HSE06 gives CaAl$_{2}$P$_{2}$ (#194) a calculated band gap E$_{g}$ of 0.85 eV. r2SCAN+rVV10 gives ReBrCl$_{3}$ (#71) a calculated band gap E$_{g}$ of 1.26 eV. HSE06 gives Sr2HgWO6 (I4/m) a calculated band gap E$_{g}$ of 3.29 eV. rev-vdW-DF2 gives SbI (C2/m) a calculated band gap E$_{g}$ of 0.74 eV. HSE06 gives Cs$_{2}$ScGaBr$_{6}$ (#225) a calculated band gap E$_{g}$ of 3.34 eV. HSE06 gives CsMo$_{3}$Te$_{6}$ (#11) a calculated band gap E$_{g}$ of 0.00 eV. HSE06 predicts that NaSrSb (#189) has a calculated band gap E$_{g}$ of 1.56 eV. r²SCAN predicts that ThNi$_{3}$Pt$_{2}$ (#160) has a calculated band gap E$_{g}$ of 0.00 eV.